DFT results

[rev-vdW-DF2] atomic N adsorbed on Si-terminated tetragonal MoSi2(112) precovered with 16.9 Si per nm², 1.24 nm² cell (remark: the surface itself rearranges; the layer rearranges into a lower form than its reference; the layer has a lower arrangement that the search missed): q_Bader(ads) = -2.18 e, work function shift upon adsorption = 0.05 eV, highest harmonic wavenumber of the adsorbate = 557 1/cm
[r2SCAN+rVV10] HNMe2 adsorbed on bare Cu(100), coverage 0.99 per nm², intact: total Bader charge summed over the adsorbate atoms, net of nuclear charge = 0.06 e, Δφ upon adsorption = -0.97 eV
[r2SCAN+rVV10] AsH3 on TiN(111) with the next N layer replaced by a full layer of O, coverage 1.08 × 10¹⁴ cm⁻², molecular state (remark: an idealized termination): total Bader charge summed over the adsorbate atoms, net of nuclear charge = 0.02 e, Δφ upon adsorption = -0.03 eV
[rev-vdW-DF2] CH3C(C)CH3 adsorbed on Ir(111): q_Bader(ads) = -0.24 e, work function shift on adsorption at 1 adsorbate per 1.03 nm² = -0.75 eV, highest harmonic wavenumber of the adsorbate = 3003 1/cm
[r2SCAN+rVV10] NF3 on bare TiO2 anatase (101), coverage 0.86 × 10¹⁴ cm⁻², molecular state (remark: at best metastable, as a reacted form is lower in r2SCAN+rVV10): total Bader charge summed over the adsorbate atoms, net of nuclear charge = 0.01 e, ΔE_vac on adsorption = -0.19 eV
[rev-vdW-DF2] CH3C(O)CHC(CH2)O adsorbate on Co(0001): q_Bader(ads) = -1.30 e, work function shift on adsorption at 1 adsorbate per 0.85 nm² = -0.86 eV, highest harmonic wavenumber of the adsorbate = 3045 1/cm
[rev-vdW-DF2] AlBr2 adsorbate on Mo(111) (remark: some starts fell apart, so it may be short-lived): q_Bader(ads) = -0.28 e, work function shift on adsorption at 1 adsorbate per 1.2 nm² = 0.29 eV, highest harmonic wavenumber of the adsorbate = 292 1/cm
[r2SCAN+rVV10] O3 adsorbed on fluorinated rutile SnO2(110) with 4.7 terminal and 4.7 bridging F per nm², coverage 0.78 × 10¹⁴ cm⁻², molecular state: total Bader charge summed over the adsorbate atoms, net of nuclear charge = 0.03 e, ΔE_vac on adsorption = -0.34 eV
[r2SCAN+rVV10] H2 on Ru(0001) with every fcc hollow filled by H, coverage 0.99 × 10¹⁴ cm⁻², molecular state: total Bader charge summed over the adsorbate atoms, net of nuclear charge = -0.01 e, Δφ upon adsorption = -0.01 eV
[r2SCAN+rVV10] dicobalt hexacarbonyl tert-butylacetylene adsorbed on bare MgO(100), coverage 0.71 × 10¹⁴ cm⁻², molecular state: total Bader charge summed over the adsorbate atoms, net of nuclear charge = -0.16 e, ΔE_vac on adsorption = -0.02 eV
[r2SCAN+rVV10] AlEt3 adsorbed on Ge(100)-(2×1), with one Cl on each dimer atom, coverage 0.78 × 10¹⁴ cm⁻², molecular state (remark: at best metastable, as a reacted form is lower in r2SCAN+rVV10): total Bader charge summed over the adsorbate atoms, net of nuclear charge = 0.03 e, ΔE_vac on adsorption = 0.17 eV
[rev-vdW-DF2] cyclo[C(CH2CH3)(SiH2)CHCHCHCH]* on Ru/Si-terminated CsCl-type RuSi(110): q_Bader(ads) = -0.13 e, work function shift on adsorption at 1 adsorbate per 0.97 nm² = -0.99 eV, highest harmonic wavenumber of the adsorbate = 3098 1/cm